When Ba2InTaO6 [Fm-3m] is calculated with r²SCAN, the incompressibility is 160 GPa.

When YTiSb [P4/nmm] is calculated with r2SCAN+rVV10, the shear modulus G is 52 GPa and the E-modulus is 131 GPa.

We ran r²SCAN on NbNi₅Zn₂Sb₂ [No. 139] and found that its formation energy per atom is -0.17 eV/atom.

We ran r²SCAN on the (0001) facet of PdTi₂AsTe₂ [No. 166] and found that its surface energy σ is 0.35 J m-2.

When the (010) facet of zinc titanium nitride (ZnTiN₂) [No. 6] is calculated with r2SCAN+rVV10, the valence band maximum below the vacuum level is 5.43 eV.

When Ca₄Nb₂O₉ [No. 14] is calculated with HSE06, the calculated Eg^dir is 4.99 eV and the calculated Eg^SOC is 4.95 eV.

We ran r²SCAN on YbTi₈O₆ [No. 10] and found that its formation energy per atom is -2.32 eV/atom.

When Ti₂W₂B₄C₃ [No. 166] is calculated with r²SCAN, the net magnetic moment μ is 0.00 Bohr magnetons per atom.

We ran HSE06 on Sr₅O₂(AsO₃)(AsO₄) [No. 4] and found that its formation energy per atom is -2.39 eV/atom.

When Tb7FeI12 [R-3] is calculated with r2SCAN+rVV10, the incompressibility is 22 GPa.

When Ni4O3 [P2/m] is calculated with r²SCAN, the theoretical density is 6.99 g/cm3, the E_compound − E_competing phases is 162 meV/atom, the E_coh per atom is 4.72 eV/atom and the total density of states (TDOS) at EF is 0.11 per eV per atom.

When ordered CaTe₀.₂₅S₀.₇₅ [No. 11] is calculated with r2SCAN+rVV10, the incompressibility is 56 GPa.

When the (101) surface of Zn4PS2Br [I-42m] is calculated with r²SCAN, the valence band maximum below the vacuum level is 6.11 eV.

When Sb₃TeSe₃ [No. 217] is calculated with r2SCAN+rVV10, the incompressibility is 32 GPa.

We ran r2SCAN+U on MgNiO₂ [No. 12] and found that its net magnetic moment μ is 0.00 Bohr magnetons per atom.

We ran r²SCAN on AgCu₃Ti₄O₁₂ [No. 204] and found that its formation energy per atom is -2.20 eV/atom.